First-principles data

Mg5Au4Zn4 [I4/m, No. 87] was studied in DFT-r2SCAN, where its magnetic moment equals 0.00 μB per atom. Within r²SCAN+rVV10, MoTeSe [Pnma, No. 62] is found to have a magnetic moment of 0.00 μB per atom. Within DFT-r2SCAN, YNiPb [P63mc] is found to have a magnetic moment of 0.00 μB per atom. Within DFT-PBEsol, Heusler Mn2VAl [Fm-3m, No. 225] is found to have a magnetic moment of 0.49 μB per atom. In experiments on Mn2VAl (Fm-3m), the saturation moment per atom is 0.455 μB (L2_1). Within DFT-r2SCAN, CaYSi2 [Pmma, No. 51] is found to have a magnetic moment of 0.00 μB per atom. Within DFT-HSE06, LiMg6CrO8 [Fm-3m, No. 225] is found to have a magnetic moment of 0.00 μB per atom. Within r²SCAN+rVV10, Sr2Pd2Bi3 [C2/m, No. 12] is found to have a magnetic moment of 0.00 μB per atom. RhSe2 [Pnma, No. 62] was studied in DFT-r2SCAN, where its magnetic moment equals 0.00 μB per atom. UHfZr2N4 [R3m, No. 160] was studied in DFT-r2SCAN (remark: the magnetic order is undecided), where its magnetic moment equals 0.26 μB per atom. Tl5Pb [Cmmm, No. 65] was studied in DFT-r2SCAN, where its magnetic moment equals 0.00 μB per atom. In2Te2S [Imm2, No. 44] was studied in r²SCAN+rVV10, where its magnetic moment equals 0.00 μB per atom. Within r²SCAN+rVV10, RaSr3Ti4O12 [I4mm, No. 107] is found to have a magnetic moment of 0.00 μB per atom. Within r²SCANh, Ba15SrZr12Ti4O48 [Cm, No. 8] is found to have a magnetic moment of 0.00 μB per atom. Within DFT-HSE06, Ag3InGa20S32 [I-42m] is found to have a magnetic moment of 0.00 μB per atom. Within r²SCAN+D4, LaHBr [R-3m, No. 166] is found to have a magnetic moment of 0.00 μB per atom. Hf2ZrSi2 [P4/mbm, No. 127] was studied in DFT-r2SCAN, where its magnetic moment equals 0.00 μB per atom. B6C [R-3m, No. 166] was studied in DFT-r2SCAN, where its magnetic moment equals 0.00 μB per atom. Within DFT-r2SCAN, Zr5CN4 [R-3m, No. 166] is found to have a magnetic moment of 0.00 μB per atom. Ca2BeN2 [C2/m, No. 12] was studied in DFT-r2SCAN, where its magnetic moment equals 0.00 μB per atom. Within r²SCANh, Cu2InBS4 [I-4] is found to have a magnetic moment of 0.00 μB per atom. HgSn2As2 [R-3m, No. 166] was studied in r²SCAN+rVV10, where its magnetic moment equals 0.00 μB per atom. NaPd3B [P6/mmm] was studied in DFT-r2SCAN, where its magnetic moment equals 0.00 μB per atom. Within DFT-r2SCAN, Al35SbAs36 [P-3m1, No. 164] is found to have a magnetic moment of 0.00 μB per atom. Bi7ScGe8Te20 [P3m1, No. 156] was studied in r²SCAN+D4, where its magnetic moment equals 0.00 μB per atom.